Simulation summary

The reaction As-Se + NH3 → As-NH2 + H-Se of one molecule with one As-Se bond in non-crystalline As<sub>2</sub>Se<sub>3</sub> (at a typical As–Se–As linkage of 94°, breaking bond 2.41 Å, target As bonded to 3 Se, leaving Se to 2 As) was studied in rev-vdW-DF2 on r2SCAN+rVV10 geometries (remark: not checked against measurements; a learned potential made the glass; other bonds change too), where its energy of the molecule beside the bond before it reacts (relative to the free gas and the empty glass) equals -0.40 eV. The reaction Sn-O + H2O → Sn-OH + H-O of one molecule with one Sn-O bond in non-crystalline SnO<sub>2</sub> (one site chosen for a low-lying TS, d(Sn–O) = 1.93 Å, ∠Sn–O–Sn = 128°, 5 O on the attacked Sn, 2 Sn on the leaving O) was studied in r2SCAN on r2SCAN+rVV10 geometries (remark: not checked against measurements; a learned potential made the glass; the search is unsure in glasses with a metal), where its energy of the molecule beside the bond before it reacts (relative to the free gas and the empty glass) equals -0.29 eV. The reaction Te-O + H2O → Te-OH + H-O of one molecule with one Te-O bond in non-crystalline TeO<sub>2</sub> (at a typical Te–O–Te linkage of 156°, breaking bond 1.86 Å, target Te bonded to 4 O, leaving O to 2 Te) was studied in r2SCAN on r2SCAN+rVV10 geometries (remark: not checked against measurements; a learned potential made the glass), where its energy of the molecule beside the bond before it reacts (relative to the free gas and the empty glass) equals -0.19 eV. Within r2SCAN on r2SCAN+rVV10 geometries, the reaction W-O + HCl → W-Cl + H-O of one molecule with one W-O bond in amorphous WO3 (at one 1.81 Å bond picked as typical, with the attacked W bonded to 4 O, and the leaving O to 2 W at an angle of 124° to the bond) (remark: not checked against measurements; a learned potential made the glass; its cells are open ones, with large voids; the search is unsure in glasses with a metal) is found to have an energy of the molecule beside the bond before it reacts (relative to the free gas and the empty glass) of -0.31 eV. The reaction Ta-N + HBr → Ta-Br + H-N of one molecule with one Ta-N bond in non-crystalline Ta<sub>3</sub>N<sub>5</sub> (attack at the Ta of one TaN6 unit, on a typical 2.12 Å bond whose leaving N is shared by 4 Ta at 88°, 99° and 171° to it) was studied in PBE0-D3(BJ) on r2SCAN+rVV10 geometries (remark: not checked against measurements; a learned potential made the glass; other bonds change too; the search is unsure in glasses with a metal), where its energy of the molecule beside the bond before it reacts (relative to the free gas and the empty glass) equals 3.18 eV. The reaction Si-O + HCl → Si-Cl + H-O of one molecule with one Si-O bond in amorphous Si4O5N2 (at one 1.62 Å bond picked as typical, with the attacked Si bonded to 3 O and 1 N, and the leaving O to 2 Si at an angle of 124° to the bond) was studied in PBE0-D3(BJ) on r2SCAN+rVV10 geometries (remark: not checked against measurements; a learned potential made the glass), where its energy of the molecule beside the bond before it reacts (relative to the free gas and the empty glass) equals -0.11 eV. Within r2SCAN+rVV10, the reaction Y-O + NH3 → Y-NH2 + H-O of one molecule with one Y-O bond in non-crystalline Y<sub>2</sub>Si<sub>2</sub>O<sub>7</sub> (attack at the Y of one YO7 unit, on a typical 2.3 Å bond whose leaving O is shared by 4 Y at 98°, 105° and 125° to it) (remark: not checked against measurements; a learned potential made the glass; other bonds change too; the search is unsure in glasses with a metal) is found to have an energy of the molecule beside the bond before it reacts (relative to the free gas and the empty glass) of -0.38 eV. The reaction B-O + H2S → B-SH + H-O of one molecule with one B-O bond in amorphous Si<sub>28</sub>B<sub>6</sub>P<sub>4</sub>O<sub>75</sub> (BPSG, 3 B : 2 P : 14 Si) (one typical scissile bond of 1.38 Å, first coordination shell of the attacked B: 3 O, of the leaving O: 1 B and 1 P subtending 142°) was studied in r2SCAN on r2SCAN+rVV10 geometries (remark: not checked against measurements; the glass is a bond-switching model), where its energy of the molecule beside the bond before it reacts (relative to the free gas and the empty glass) equals 0.19 eV. Within PBE0-D3(BJ) on r2SCAN+rVV10 geometries, the reaction Si-H + HCl → Si-Cl + H2 of one molecule with one Si-H bond in a-SiCN:H (21 at.% H, Si<sub>46</sub>N<sub>32</sub>C<sub>26</sub>H<sub>28</sub>) (single representative bond, r = 1.5 Å, attacked Si: r(Si-H) = 1.50 Å, r(Si-C) = 1.78/1.82/1.97 Å, leaving H: bound to 1 Si) (remark: not checked against measurements; the glass is a bond-switching model; this glass's gap and easiest reactions may be those of defects) is found to have an energy of the molecule beside the bond before it reacts (relative to the free gas and the empty glass) of -0.57 eV. Within PBE0-D3(BJ) on r2SCAN+rVV10 geometries, the reaction Si-O + HBr → Si-Br + H-O of one molecule with one Si-O bond in non-crystalline HfSiO<sub>4</sub> (one site selected for a low-lying transition state and product, d(Si–O) = 1.6 Å, ∠Si–O–Si = 130°, attacked Si with 4 O neighbors, leaving O with 2 Si) (remark: not checked against measurements; a learned potential made the glass; other bonds change too; the search is unsure in glasses with a metal) is found to have an energy of the molecule beside the bond before it reacts (relative to the free gas and the empty glass) of 0.24 eV. The reaction Si-O + H2S → Si-SH + H-O of one molecule with one Si-O bond in SiOCN glass (H atomic fraction 11%, model stoichiometry Si<sub>40</sub>O<sub>40</sub>N<sub>18</sub>C<sub>10</sub>H<sub>14</sub>) (one representative bond, r = 1.61 Å, attacked atom Si (neighbors O ×2, N ×1, C ×1), leaving atom O (neighbors Si ×2, bond angle 152°)) was studied in r2SCAN on r2SCAN+rVV10 geometries (remark: not checked against measurements; the glass is a bond-switching model), where its energy of the molecule beside the bond before it reacts (relative to the free gas and the empty glass) equals 0.80 eV. The reaction Se-Se + HBr → Se-Br + H-Se of one molecule with one Se-Se bond in non-crystalline GeSe<sub>2</sub> (at one typical 2.34 Å bond, attacked Se bonded to 1 Se and 1 Ge, leaving Se bonded to 1 Se and 1 Ge at 102° to the bond) was studied in rev-vdW-DF2 on r2SCAN+rVV10 geometries (remark: not checked against measurements; a learned potential made the glass), where its energy of the molecule beside the bond before it reacts (relative to the free gas and the empty glass) equals -0.49 eV. The reaction Si-CH3 + CH3OH → Si-OCH3 + CH4 of one molecule with one Si-CH3 bond in a-SiC:H with 42 at.% H (modeled as Si<sub>40</sub>C<sub>44</sub>H<sub>60</sub>) (bond length 1.89 Å, site chosen for a low product, attacked atom Si (4 C), leaving atom C (3 H, 1 Si, at 104°, 109° and 122° to the bond)) was studied in r2SCAN+rVV10 (remark: not checked against measurements; the glass is a bond-switching model), where its energy of the molecule beside the bond before it reacts (relative to the free gas and the empty glass) equals -0.28 eV. The reaction Na-O + H2 → Na-H + H-O of one molecule with one Na-O bond in non-crystalline Na<sub>2</sub>Si<sub>2</sub>O<sub>5</sub> (at one typical 2.23 Å bond of the attacked NaO5 unit, leaving-group O attached to 1 Si and 3 Na, its other bonds at 97°, 97° and 134° to this one) was studied in PBE0-D3(BJ) on r2SCAN+rVV10 geometries (remark: not checked against measurements; a learned potential made the glass; the search is unsure in glasses with a metal), where its energy of the molecule beside the bond before it reacts (relative to the free gas and the empty glass) equals -0.19 eV. The reaction Si-O + NH3 → Si-NH2 + H-O of one molecule with one Si-O bond in non-crystalline Hf<sub>2</sub>Si<sub>2</sub>O<sub>5</sub>N<sub>2</sub> (one typical scissile bond of 1.59 Å, first coordination shell of the attacked Si: 4 O, of the leaving O: 1 Si and 1 Hf subtending 129°) was studied in rev-vdW-DF2 on r2SCAN+rVV10 geometries (remark: not checked against measurements; a learned potential made the glass; other bonds change too; the search is unsure in glasses with a metal), where its energy of the molecule beside the bond before it reacts (relative to the free gas and the empty glass) equals 1.44 eV. The reaction Si-O + NH3 → Si-NH2 + H-O of one molecule with one Si-O bond in a-SiO_x with x = 1.5 (simulation cell: Si<sub>44</sub>O<sub>66</sub>) (at a typical Si–O–Si linkage of 165°, breaking bond 1.61 Å, target Si bonded to 4 O, leaving O to 2 Si) was studied in r2SCAN on r2SCAN+rVV10 geometries (remark: not checked against measurements; the glass is a bond-switching model; other bonds change too), where its energy of the molecule beside the bond before it reacts (relative to the free gas and the empty glass) equals -0.36 eV.